{"formula": "N₃Ti₃Zr", "sg": "No. 12", "xc": "r2SCAN", "spread of the SC gap Δ(k) over the FS (r2SCAN, incl. any SOC correction) [%]": 57, "r2SCAN London penetration depth λ_L in the clean limit, including any SOC correction [nm]": 68, "ξ_0 (clean limit, r2SCAN + any SOC correction) [nm]": 210, "r2SCAN λ⟨ω²⟩ with spin-orbit correction where applied [meV²]": 872, "logarithmically averaged phonon energy ħω_log [meV]": 34.4}
{"formula": "ilmenite-type magnesium metagermanate", "sg": "No. 148", "xc": "G0W0 from r2SCAN (with r2SCAN's spin-orbit coupling added)", "calculated smallest direct gap from G0W0 with spin-orbit coupling [eV]": 7.22, "smallest vertical gap minus band gap by single-shot GW including spin-orbit effects [eV]": 0.13}
{"formula": "Ba₄MgNb₂O₁₂Sn", "sg": "No. 166", "xc": "HSE06", "calculated bandgap [eV]": 5.0}
{"formula": "AlBe₂O₆V", "sg": "No. 5", "xc": "r2SCAN", "G-modulus [GPa]": 120, "elastic modulus (E) [GPa]": 298}
{"formula": "RhSeSi", "sg": "No. 61", "xc": "Meep, on r2SCAN+rVV10 with the gap of HSE06", "wire-grid ER (365 nm) [dB]": 35.5, "transmittance of the wire-grid polarizer at 365 nm [%]": 57}
{"formula": "CsKRbSb", "sg": "No. 216", "xc": "HSE06", "calculated direct band gap [eV]": 1.72}
{"formula": "phosphorus oxynitride", "sg": "No. 19", "case": "(001) surface plane", "xc": "r2SCAN", "ionization energy [eV]": 8.2}
{"formula": "P₂Si₃Zn", "sg": "No. 36", "case": "(010) surface plane", "xc": "r2SCAN", "surface energy σ [J/m2]": 0.8}